Q: What does PET-OMat-S (machine-learned potential) give for hexagonal AgScGa in P63/mmc?
A: The formation energy is -0.35 eV/atom.

Task: estimate the HSE06+D3(BJ) result for monoclinic HfSnSe3S in Cm.
Answer: formation energy -1.04 eV/atom

Q: What does PET-MAD-S 1.6 (machine-learned potential) give for tetragonal Al2SbBi in I-42d?
A: The formation energy is -0.13 eV/atom.

Task: estimate the MACE-MPA-0 (machine-learned potential) result for monoclinic Ge2BiInTe5 in Cm.
Answer: formation energy -0.16 eV/atom

Q: What does LDA give for orthorhombic ZrTiPt in Imma (remark: doubtful: it includes the strain energy of another functional's geometry)?
A: The formation energy is -0.77 eV/atom.

Task: estimate the r2SCAN result for cubic Ag7Sn in Fm-3m.
Answer: formation energy 0.01 eV/atom

Q: What does r²SCAN+rVV10 give for rhombohedral PbBi2S4 in R-3m?
A: The formation energy is -0.56 eV/atom.

Task: estimate the optB88-vdW result for monoclinic Li2Ge4Sb5As in Cm (remark: doubtful: it includes the strain energy of another functional's geometry).
Answer: formation energy -0.04 eV/atom

Q: What does r²SCAN-L give for orthorhombic TiNbSi4C6 in Pmm2?
A: The formation energy is -0.17 eV/atom.

Task: estimate the r2SCAN result for cubic LiHfIrPb in F-43m.
Answer: formation energy -0.57 eV/atom

Q: What does r²SCAN+rVV10 give for rhombohedral PbZn4S4Te in R3m?
A: The formation energy is -0.74 eV/atom.

Task: estimate the PET-OMat-S (machine-learned potential) result for tetragonal MoWFe6Si4 in I4/mmm.
Answer: formation energy -0.33 eV/atom